According to RPBE on r²SCAN geometries, vacancy-mediated Cr diffusion in trigonal V2N in #162 (V-site substitutional–vacancy pair, vacancy also on the V site) has a magnetic moment of the chromium atom in the minimum-energy configuration of 0.29 μ_B. At the r2SCAN level, vacancy-mediated Cr diffusion in hexagonal Zr in #194 (Zr-site substitutional–vacancy pair, vacancy also on the Zr site) shows a magnetic moment of Cr at the transition state of 3.86 μ_B, a relaxation volume at the saddle point of -14.4 Å³ and a closest Cr-Zr contact in the saddle-point configuration of 2.68 Å. According to PBEsol on r²SCAN geometries, diffusion of interstitial Cr in orthorhombic NiSi in #62 (c > a > b) has a magnetic moment of Cr at the transition state of 1.58 μ_B. According to RPBE on r²SCAN geometries, Cr on Ta's site in TaN in P-6m2 has a Cr magnetic moment of 1.40 μ_B. According to PBEsol on r²SCAN geometries, vacancy-mediated Cr diffusion in hexagonal ZrB2 in #191 (Zr-site substitutional–vacancy pair, vacancy also on the Zr site) has a magnetic moment of the chromium atom in the minimum-energy configuration of 1.21 μ_B. According to PBEsol on r²SCAN geometries, an interstitial Cr atom (Cr(i)) in hexagonal Ti5Si3 in #193 has a Cr magnetic moment of 0.96 μ_B. According to PBEsol on r²SCAN geometries, Cr on Ti's site in Ti2AlN in P63/mmc has a Cr magnetic moment of 0.82 μ_B. According to optB86b-vdW on r²SCAN geometries, Cr migration by the vacancy mechanism in Ta2N in P-31m (on Ta's site, paired with a vacancy of Ta) has a magnetic moment of Cr at the transition state of 0 μ_B.